When vanadium chromium silicide (VCr2Si6) [I4/mmm] is calculated with DFT-r2SCAN, the G-modulus is 170 GPa and the Young's modulus E is 399 GPa.